With HSE06 ΔSCF on r2SCAN+rVV10 geometries, we obtain for a surface N atom (bonded to H and 2 Si; 0.3 Å below the adsorbate-free surface's top heavy atom) beside reacted hexafluoroacetylacetone (enol) (split into C5HF6O2 (on N and Si) and H (on N)) on clean β-Si3N4(0001) slab (θ = 0.67 nm⁻²) (remark: its lab check passed, but had no case like this; the surface is metastable, as it has a lower form; other products may be lower) a N 1s binding energy (referenced to the vacuum level of the adsorbate-free surface, calibrated to one measured line) of 403.21 eV and a ΔBE(N 1s) vs. the substrate peak of 0.56 eV.
With r2SCAN ΔSCF on r2SCAN+rVV10 geometries, we obtain for an N atom (bonded to 2 C and Hf, and to Al of the surface; one of 3 alike) of intact adsorbed Hf(NEtMe)4 on bare AlN(10-10) (coverage 0.59 per nm²) (remark: its lab check passed, but had no case like this; partly dissociated, with a bond stretched by over 18%; at best metastable, as a reacted form is lower) a N 1s binding energy (referenced to the vacuum level of the adsorbate-free surface, calibrated to one measured line) of 403.32 eV, a ΔBE(N 1s) vs. the substrate peak of 2.21 eV, a N 1s CLS in the initial-state approximation, relative to the substrate peak of 1.84 eV and a final-state contribution to the N 1s core-level shift relative to the substrate peak of 0.37 eV.